DFT results

HSE06 (relaxed in HSE06) predicts that self-trapped holes (a peroxide at charge +2) in amorphous In-Zn oxide (In:Zn = 2:1) (Fermi level at the conduction band minimum, against the perfect film) (remark: a learned potential made the glass; not checked against measurements, and a related check on crystals missed) has a standard deviation over sites at the top of the valence band of the formation energy (charge +2) of 0.22 eV and a standard deviation over sites at the top of the valence band of the formation energy (charge +1) of 0.19 eV.